Q: What does r²SCAN give for InNbTeO5(TeO3) (Pca21) (remark: signs depend on the cell's orientation)?
A: The r33 (ionic) is -10.3 pm/V, the r42 (ionic) is -6.25 pm/V, the r23 (ionic) is -2.94 pm/V, the r51 (ionic) is -3.01 pm/V and the r13 (ionic) is 0.77 pm/V.

Q: What does r²SCAN give for itsiite (Ba$_{2}$CaSi$_{4}$B$_{2}$O$_{14}$) (remark: signs depend on the cell's orientation)?
A: The r41 (ionic) is 0.30 pm/V and the r63 (ionic) is 0.04 pm/V.

Task: estimate the r²SCAN result for GaAl3N4 (Pmn21) (remark: signs depend on the cell's orientation).
Answer: r33 (ionic) 1.43 pm/V, r23 (ionic) -0.74 pm/V, r13 (ionic) -0.74 pm/V, r42 (ionic) -0.49 pm/V and r51 (ionic) -0.48 pm/V

Task: estimate the r²SCAN result for BaMg$_{2}$Al$_{2}$N$_{4}$ (Cm) (remark: signs depend on the cell's orientation).
Answer: r62 (ionic) -1.23 pm/V, r21 (ionic) -0.70 pm/V, r33 (ionic) 0.86 pm/V, r31 (ionic) 0.46 pm/V, r53 (ionic) 0.30 pm/V and r11 (ionic) 0.01 pm/V